Within DFT (r2SCAN), 4H-SiC:Mg (P63mc, 1.56% of C sites, [Mg] = 7.6×10²⁰ cm⁻³) (q = 0 dopants repeated periodically, hexagonal site bonded to 4 Si, r2SCAN lattice constants of the undoped host, Cₛ site symmetry, spin-orbit omitted) (remark: not checked against measurements; another form is close in energy, and other methods may prefer it) is found to have a theoretical first moment of the lowest minority-spin in-gap impurity band above the VBM of 1.51 eV, a theoretical bottom of the lowest minority-spin impurity band in the gap, above the valence band edge of 1.35 eV, a theoretical E_top − E_VBM of the lowest minority-spin in-gap impurity band of 1.58 eV, an occupation of the lowest in-gap minority-spin impurity band of 100 %, a Mg-projected weight of the lowest spin-minority gap impurity band of 1 % and a weight of the lowest minority-spin in-gap impurity band on the atoms neighboring Mg of 30 %.